[PBE+D3(BJ)] HfSSe (P3m1): cell volume per atom = 22.9 Å3/atom